Computed values

According to r2SCAN+U, a SnVO4(010) slab in Cmmm (terminated by O over SnVO2, from the bulk band edges) has an EA of 5.17 eV.
According to r2SCAN+rVV10, an Ag2CdGeTe2Se2(20-1) slab in C2 (terminated by Ag over Se, from the bulk band edges) has an EA of 5.29 eV.
At the HSE06 level, the (10-11) surface of Dy2O3 in P-3m1 (ending in half a plane of O over Dy, from the bulk band edges) (remark: 4f levels left out) shows an EA of 1.14 eV.
According to r2SCAN+rVV10, a Ba2InAlSe5(130) slab in Cmc21 (terminated by 2 Se over 2 Se, from the bulk band edges) has an EA of 4.01 eV.
According to HSE06, a Cu3N(100) slab in Pm-3m (terminated by a half-occupied layer of Cu over Cu2N, from the bulk band edges) has an EA of 2.21 eV.
According to HSE06, the (001) surface of Ga2AlAsTe3 in Cm (ending in half a plane of Ga over Te, from the bulk band edges) has an EA of 4.50 eV.
At the r2SCAN+U level, a V3O5F3(010) slab in Cc (terminated by F over F and 2 O, from the bulk band edges) shows an EA of 6.43 eV.
According to HSE06, a BaNbF7(10-1) slab in P21/m (terminated by F over 2 F, F, Nb, Ba and 2 F, from the bulk band edges) has an EA of 3.87 eV.